Computed values

With HISS+SOC, we obtain for a neutral vacancy on the Se sublattice (site 1 of 3) in a sheet of Hf2Pt3S7Se3 (30-atom cell) (remark: doubtful) an electron affinity of 4.56 eV.

Calculations on BaLa2SnO6(001) (#14) (17.4 Å film) with DFT-PBEsol yield an electron affinity of 1.13 eV.

Calculations on FrPbSb(110) (#12) (8.6 Å film) with DFT-PBEsol yield an electron affinity of 3.23 eV.

Calculations on MgCdSeTe(010) (#9) (4.4 Å film) with DFT-PBEsol yield an electron affinity of 3.37 eV.

With HISS, we obtain for Ti2HgBr4(010) (#12) (3.4 Å film) an electron affinity of 2.49 eV.

Calculations on vanadium(IV) oxide(110) (#63) (9.3 Å film) with DFT-HSE06 yield an electron affinity of 3.59 eV.

Calculations on NaLiCuF6(11-20) (#149) (7.5 Å film) with HSE03 (remark: doubtful: this k-mesh is coarse for a metal) yield an electron affinity of 8.42 eV.

With HSE06+D3, we obtain for a 2D sheet of LiO2Cl (#138) (1 layer) an electron affinity of 0.73 eV.

With DFT-r2SCAN, we obtain for the (010) surface of FeSeS (P21/c) (8.3 Å film) an electron affinity of 4.88 eV.

With DFT-r2SCAN, we obtain for InGaTe(11-20) (#156) (4.2 Å film) an electron affinity of 3.88 eV.

Calculations on Fr2Se3(110) (#36) (6.5 Å film) with DFT-HSE06 yield an electron affinity of 1.83 eV.

Calculations on Al5P2As2Sb(11-20) (#160) (8.0 Å film) with DFT-HSE06 yield an electron affinity of 4.09 eV.